Computed values

| Compound | Symmetry | System | Method | Quadrupole coupling constant CQ(²⁷Al) [MHz] | Atomic spin population (Voronoi partitioning) [electrons] |
|---|---|---|---|---|---|
| wurtzite AlN | P63mc | Sc on Al's site next to a vacancy of N, charge +2, spin 1/2, about Cs symmetry, nucleus: Al with 3 N at 1.82 to 1.84 Å, 3.43 Å from the atom with the most spin | r2SCAN on HSE06 geometries | 24.6 | 0.053 |